Simulation summary

compound; case; method; remark; log10 of the net rate per site in s⁻¹ at 150 °C, ignoring competing reactions; log10 of the net rate per site in s⁻¹ at 250 °C, ignoring competing reactions; log10 of the net rate per site in s⁻¹ at 350 °C, ignoring competing reactions
clean W(110); "reaction [C4H10O3P]* + Mo(PhEt)2 → [C4H10O3P]Mo(PhEt)* + PhEt (Mo(PhEt)2 = bis(ethylbenzene)molybdenum) at a full inhibitor layer of butylphosphonic acid (bound by BuPO3H2 → PC4H10O3* + ½ H2; 5.4 per nm²), less one molecule per cell,, supercell area 1.48 nm², p_gas = 10 Pa"; transition-state theory on optB88-vdW//r2SCAN+rVV10; "not checked against measurements; from a constrained structure, not a true saddle; the reference layer relaxed to a lower form; with estimated vibrations"; -30.9; -25.6; -21.9